According to DFT (r2SCAN), trigonal Ge7Si9 in P3m1, trigonal has a lattice constant a of 3.898 Å and a lattice constant c of 25.78 Å. At the PET-OMAD-S (machine-learned potential) level, a neutral V_Si center (site 2 of 2) in trigonal Ge2Si in P3m1, trigonal (under +4.5% of biaxial strain in the (0001) plane ({111} on the underlying cubic axes), 24-atom cell, Ge-rich) shows a formation energy of 2.6 eV.